1. SnInI3 (space group Cmcm, orthorhombic): DFT-r2SCAN calculated density 5.04 g/cc, energy above the convex hull of competing phases 9 meV/atom, cohesive energy (E_coh) 2.41 eV atom⁻¹